DFT results

Calculations on the reaction SiH* → H* + Si* on Si-terminated ZrSi2(021) (axes c < a < b) with harmonic transition-state theory on rev-vdW-DF2 (remark: this method missed its lab check on barriers) yield a log10 of the forward rate constant in s⁻¹ at 200 °C of 8.5, a log10 of the forward rate constant in s⁻¹ at 300 °C of 9.3, a log10 of the forward rate constant in s⁻¹ at 400 °C of 9.8 and a log10 of the site-normalized backward rate constant in s⁻¹ at unit coverages, 300 °C of 7.2.
With transition-state theory on PBE0-D3(BJ)//ωB97M-V, we obtain for the gas-phase reaction In(OEt) → InH + MeCHO (remark: not checked against measurements; the saddle lies below the separated products) a log10 of the high-pressure-limit unimolecular rate constant k∞ in s⁻¹ at 200 °C of -1.0, a log10 of the high-pressure-limit unimolecular rate constant k∞ in s⁻¹ at 300 °C of 1.8 and a log10 of the high-pressure-limit unimolecular rate constant k∞ in s⁻¹ at 400 °C of 3.7.
With optB88-vdW on rev-vdW-DF2 geometries, we obtain for an ordered monolayer of the carboxylic acid C19H38O2 (R-COOH → RCOO* + H*, R = octadecyl, H* on a surface anion) on adsorbate-free monoclinic HfO<sub>2</sub>(-111) surface (2.29 × 10¹⁴ molecules/cm², 1 per cell) (remark: this kind of calculation missed its lab check; such changes were mostly too negative) a Φ<sub>coated</sub> − Φ<sub>uncoated</sub> (step in E<sub>vac</sub> at zero band bending) of -1.43 eV.
With vdW-DF2, we obtain for NbCl<sub>5</sub> on θ = 0.25 ML O (fcc hollows, 2×2) on Ir(111) (molecularly adsorbed at 0.98 per nm²) (remark: not checked against measurements; partly dissociated, with a bond stretched by over 18%; at best metastable, as a reacted form is lower in r2SCAN+rVV10; a bond of the surface opens) an E<sub>ad</sub> (negative values indicate attraction to the surface) of -2.00 eV.
Calculations on Ca-doped polar orthorhombic ZrO<sub>2</sub> (Pca2₁) with Ca on 3.12% of cation sites and charge-compensating vacancies on 1.56% of O sites ((111) film, in-plane biaxial strain -3%, a single quasi-random Zr<sub>31</sub>CaO<sub>63</sub> configuration) with LDA (remark: not checked against measurements) yield a mean static dielectric constant at fixed strain of 26.0, a film k value (static, out-of-plane, fixed strain) of 27.3, an orientationally averaged ε<sub>∞</sub> of 5.43, a clamped static relative permittivity along a (long axis) of 20.1, a static relative permittivity ε<sub>r</sub> along the b axis at constant strain of 24.6 and a low-frequency dielectric constant along [001], the polar axis, at constant strain of 33.4.
With HSE06-D3(BJ)//r2SCAN+rVV10, we obtain for the reaction SiHCl3(g) → SiHCl2* + Cl* (dissociative adsorption) at the two atoms of one dimer (bare Si and bare Si) on otherwise H-covered Si(001)-2×1, with one Ga atom in the nearest like top site that isn't bonded to the site (no H on Ga, 2.36 nm² cell) (remark: r2SCAN+rVV10 missed its lab check on barriers) a transition-state energy relative to the adsorbed state of 0.22 eV, a saddle-point energy relative to the separated reactants of -0.43 eV, an energy barrier of the reverse step of 2.23 eV and an overall energy barrier (largest rise from any state to a later one) of 0.22 eV.
With r2SCAN+rVV10, we obtain for the reaction Si(nPr)(OMe)3 → C6H15O3Si* + H* (by C-H scission; Si(nPr)(OMe)3 = trimethoxy(propyl)silane) on clean tungsten (110) surface (in-plane cell area 1.13 nm²) (remark: this method missed its lab check on barriers) an E<sub>TS</sub> − E(separated reactants) of -1.93 eV.
With r2SCAN-D4/SMD//B3LYP-D4, we obtain for ethylenediamine-assisted hydrolysis of the Si–N bond in the silicon nitride cluster model Si(NHSiH<sub>3</sub>)<sub>2</sub>F-NHSiH<sub>3</sub> in aqueous solution (3 additional explicit waters, etchant concentration 1 mol/L, associative mechanism, alternative to the lowest-energy path located) (remark: this method missed its lab check; ωB97M-V's Si-N barriers are far below those from measured etch rates) a Δ‡G at 25 °C (greatest increase from the reactants or any preceding local minimum) of 43.4 kJ/mol.
With a collision-limit estimate on CCSD(T)//PBE0-D3(BJ), we obtain for the gas-phase reaction GeCl2(OMe2) → GeCl2 + Me2O (remark: not checked against measurements) a common logarithm of an upper bound on the high-pressure-limit rate constant in s⁻¹ at 200 °C of 10.5, a common logarithm of an upper bound on the high-pressure-limit rate constant in s⁻¹ at 300 °C of 11.7 and a common logarithm of an upper bound on the high-pressure-limit rate constant in s⁻¹ at 400 °C of 12.5.
Calculations on Si–Si bond scission by HF<sub>2</sub>⁻ in water for the silicon model cluster SiF<sub>3</sub>–SiH<sub>3</sub> (3 additional explicit H₂O, etchant at 1 mol L⁻¹, associative reaction path) with PBE0-D3(BJ)/SMD//B3LYP-D4 (remark: this method missed its lab check; in ωB97M-V/SMD it lies below a neighboring minimum, so is no barrier from that side) yield a ΔG<sub>TS1</sub> relative to the sum of the isolated reactants (Si–F bond making, T = 25 °C) of 25.2 kJ/mol.
With HSE06, we obtain for wurtzite-structure GaN containing 25 at.% magnesium and 8.33 at.% molybdenum relative to total cations (zero external stress, random alloy modelled by one Ga<sub>32</sub>Mg<sub>12</sub>Mo<sub>4</sub>N<sub>48</sub> SQS, no domain walls) (remark: not checked against measurements) a stiffness matrix element C11 of 268 GPa, a stiffness matrix element C12 of 106 GPa, a stiffness matrix element C13 of 89 GPa, a stiffness matrix element C33 of 274 GPa and a stiffness matrix element C44 of 76 GPa.
With ωB97M-V//PBE0-D3(BJ), we obtain for the gas-phase reaction AlMe2(OiPr) → AlMe2(OH) + propene (remark: not checked against measurements) a ΔH(298 K) of reaction of 57.5 kJ/mol, a Gibbs free energy change of the reaction at 298 K and 1 bar of 5 kJ/mol, a Gibbs free energy change of the reaction at 500 K and 1 bar of -33 kJ/mol and a Gibbs free energy change of the reaction at 700 K and 1 bar of -72 kJ/mol.
With r2SCAN+rVV10, we obtain for Be-doped polar orthorhombic ZrO<sub>2</sub> (Pca2₁) with Be on 3.12% of cation sites and charge-compensating vacancies on 1.56% of O sites ((001)-oriented film, ε = -2% (biaxial), one Zr<sub>31</sub>BeO<sub>63</sub> special quasirandom structure, monodomain, x1 along the long cell axis, x3 along P referenced to fluorite) (remark: not checked against measurements) a piezoelectric tensor element e31 of -0.39 C/m², a piezoelectric tensor element e32 of -2.75 C/m², a piezoelectric tensor element e15 of 0.27 C/m² and a piezoelectric tensor element e24 of 0.98 C/m².
With r2SCAN, we obtain for the interface between N-terminated rocksalt TiN(111) and fcc Ir(111) (written bottom/top, 13:16 surface unit cells matched, mismatch strain up to 0.4%, each crystal twisted by 14° from the previous one (close-packed rows)) (remark: an idealized interface) an interlayer spacing (between the lower TiN and the upper Ir) of 1.87 Å, a shortest N–Ir distance across the interface between the lower TiN and upper Ir slabs of 1.99 Å and a shortest Ti–Ir distance across the interface between the lower TiN and upper Ir slabs of 2.94 Å.
With RPBE ΔSCF on r2SCAN+rVV10 geometries, we obtain for an O atom (bonded to H and C) of intact adsorbed EtCOOH on bare Cu(111) (coverage 1.14 per nm²) (remark: not checked against measurements) a core-level O 1s binding-energy shift (relative to O bonded to H and C in gaseous EtCOOH, after adding the adsorbate-free surface's work function) of -1.80 eV.
Calculations on Al<sub>0.67</sub>Sc<sub>0.33</sub>N in the sodium chloride structure with Mg occupying 8.33% of the cation positions and O occupying 8.33% of the anion positions (0 GPa, Al<sub>28</sub>Sc<sub>16</sub>Mg<sub>4</sub>N<sub>44</sub>O<sub>4</sub> quasirandom supercell, single configuration) with HSE06 on r2SCAN+rVV10 geometries (remark: this method missed its lab check) yield a calculated band gap E<sub>g</sub> (counting any defect levels) of 2.70 eV.